## hydroxylated m-ZrO2(-111) with 4.5 bridging OH/nm², bis(ethylcyclopentadienyl)ruthenium adsorbed on a full inhibitor layer of ethanol (bound by EtOH + OH* → C2H5O* + H2O; 4.5 per nm²), A = 1.33 nm² per cell
ωB97M-V//r²SCAN+rVV10 results
remark: not checked against measurements
E_ads of the molecule (negative = bound): -0.87 eV

## F_O defect in a-In-Ga-Zn-O with a cation ratio of In:Ga:Zn = 2:1:1, O site originally coordinated by four In atoms at 2.10, 2.17, 2.19 and 2.38 Å
HISS results
remark: a learned potential made the glass; not checked against measurements; one site in one model
energy of the oxygen vacancy filling reaction with half a molecule of F2 (defect charge 0 unfilled and +1 filled, Fermi level at the conduction band minimum, negative if favoured): -4.32 eV
energy of the oxygen vacancy filling reaction with half a molecule of F2 (defect charge +2 unfilled and +1 filled, Fermi level at the conduction band minimum, negative if favoured): -5.93 eV